[PBEsol] α-cristobalite SiO2(101) with 4.9 single silanols per nm², band of the bend of OH bonded to Si (mixed with the Si-O stretch of OH bonded to Si; motion of the slab's own bonds; 4 modes per cell) at the reacting site before the step La-O-H* + HfCl4 → La-O-HfCl3* + HCl (earlier: LaCp3 binds at O-H and loses Cp as CpH, then H2O replaces the grafted group's Cp with OH, releasing CpH (twice)), 1.6 nm² cell (remark: not checked against measurements; other bonds also changed, which the equation doesn't show; rough, from few k-points): in-plane IR intensity per cell (x + y) = 310 km/mol